formula  space group  method  result
Cu3Ag  P21/m  r²SCAN  mean interband ε2 from 800 to 2500 nm 6.9
Hf2In3  P4/m  r²SCAN  mean Bader basin volume (Hf) 18.4 Å³; mean Bader basin volume (In) 23.8 Å³
Y4Ni4Al  C2/m  r²SCAN  shear modulus 20.3 GPa; Young's modulus 56.6 GPa; Poisson ratio 0.39; density 5.88 g/cm³; hydrostatic bulk modulus 86.9 GPa; universal anisotropy index 1.4
Nb2NiOsSn2  I-42d  r²SCAN  energy above hull 0.0 meV/atom; cohesive energy 5.66 eV/atom; density 9.82 g/cm³; formation energy with spin-orbit coupling -0.298 eV/atom
BiInS2  P21/m  r2SCAN + spin-orbit coupling  valence spin splitting 0.00 meV; valence spin splitting coefficient α 0.00 eV Å; conduction spin splitting 0.00 meV; conduction spin splitting coefficient α 0.00 eV Å
Y4Al2O  I4/mmm  r²SCAN  shear modulus 41.3 GPa; Young's modulus 104 GPa; Poisson ratio 0.26; density 4.19 g/cm³; hydrostatic bulk modulus 70.2 GPa; universal anisotropy index 0.68
CaSn2Ge  P4/mmm  r²SCAN  resistivity times mean free path along worst axis 16.4 ×10⁻¹⁶ Ω m²
BiHfSe  P3m1  r2SCAN+rVV10  quadrupole coupling size (Hf) 646 MHz; highest NQR line (Hf) 138 MHz; field gradient Vzz (Se) 3.13 ×10²¹ V/m²; field gradient's asymmetry (Se) 0.00